compound; symmetry; method; estimated Vickers hardness (empirical correlation) [GPa]; speed of sound (longitudinal, polycrystalline) [km/s]; transverse wave speed cT in a polycrystalline solid [km/s]; Debye temperature from elastic constants [K]
Sn₃SiC₄; P4̄3m; PBEsol; 15.39; 6.803; 4.035; 547.7